Simulation summary

RhPt2Cu (Pmmm) / PBEsol / B0: 258 GPa
K₄InI₅ (#87) / PBEsol / B0: 13 GPa
IBr₃Cl₄ (#6) / PET-OMat-S+D3(BJ) (machine-learned potential) / B0: 10 GPa
ScPb₂NbO₆ (#38) / r2SCAN / B0: 107 GPa
Li₂Pb₂Se₃ (#12) / PET-OMAD-S (machine-learned potential) / B0: 22 GPa
PbB₂SnO₆ (#148) / HSE06 / B0: 119 GPa
InSbSSe₂ (#156) / PET-OMAD-S+D3(BJ) (machine-learned potential) / B0: 54 GPa
VNb₃C₂N₂ (#156) / PBEsol / B0: 308 GPa
V₄C₂AsSe (#187) / PET-MAD-S 1.6 (machine-learned potential) / B0: 182 GPa
ZrRuCoAl (#216) / PET-OMat-S (machine-learned potential) / B0: 178 GPa
Hf₂Ti₂O (#123) / HSE06 / B0: 149 GPa
KZn₂Cd₂As₃ (#166) / PBEsol / B0: 40 GPa